Calculated properties

| crystal | space group | case | method | remark | result |
|---|---|---|---|---|---|
| SnS₂ (tin(IV) sulfide) | P3̄m1 | 1T, tensile strain along [101̄0] with all other stresses allowed to relax | r²SCAN+rVV10 | - | true tensile stress at 1% strain 1.21 GPa; true tensile stress at 2.5% strain 2.90 GPa; true tensile stress at 5% strain 5.39 GPa; true tensile stress at 7.5% strain 7.45 GPa; true tensile stress at 10% strain 9.04 GPa; true tensile stress at 12.5% strain 10.1 GPa |
| BP (boron monophosphide) | F4̄3m | under [100] uniaxial tensile stress | RPBE | past the first instability in r2SCAN | true tensile stress at 30% strain 64.2 GPa; true tensile stress at 32.5% strain 65.1 GPa; true tensile stress at 35% strain 65.4 GPa; true tensile stress at 37.5% strain 64.7 GPa; true tensile stress at 40% strain 63.2 GPa |
| W (wolfram) | Im3̄m | periodically ordered alloy containing 1 La_W per 16 W lattice sites, W₁₅La (Pm-3m), neutral cell, [100] uniaxial tension with lateral and shear stresses relaxed | PBEsol | - | true tensile stress at 10.9% strain 24.3 GPa; true tensile stress at 12.5% strain 23.9 GPa; true tensile stress at 15% strain 22.9 GPa |
| ZrB2 | P6/mmm | AlB2-type structure, in tension along [2-1-10], other stresses relaxed | RPBE | past the first instability in r2SCAN | true tensile stress at 27.5% strain 55.9 GPa; true tensile stress at 30% strain 55.4 GPa; true tensile stress at 32.5% strain 54.1 GPa |